Within r2SCAN, lanthanum tin oxide (La$_{3}$SnO$_{6}$) (space group R$\bar{3}$) is found to have an energy above the ground-state hull of 104 meV per atom, an E$_{coh}$ of 6.34 eV per atom, a density ρ of 5.99 g/cm^3 and a SOC-corrected formation energy of -3.126 eV per atom. chromium nitride (Cr$_{2}$N) (space group P$\bar{3}$1m) was studied in r2SCAN, where its F$_{vib}$(50 K) equals 63 meV per atom, its F$_{vib}$(100 K) equals 62 meV per atom, its F$_{vib}$(200 K) equals 55 meV per atom, its F$_{vib}$(298 K) equals 39 meV per atom, its F$_{vib}$(600 K) equals -45 meV per atom and its F$_{vib}$(1000 K) equals -212 meV per atom.